Computed values

Calculations on the band of the umbrella of CH3 bonded to Si (3 modes per cell) at the reacting site before the step O-SiMe3* + InMe3 → O-InMe2* + SiMe4 (earlier: SiMe3(NMe2) binds at O-H and loses NMe2 as HNMe2) on low-cristobalite SiO2(101) (single-silanol coverage: 4.9 nm⁻²) (1.6 nm² supercell) with r²SCAN+rVV10 (remark: such values missed their lab check in r2SCAN+rVV10) yield a harmonic wavenumber of the lowest mode in the band of 1268 cm⁻¹ and a harmonic wavenumber of the highest mode in the band of 1279 cm⁻¹.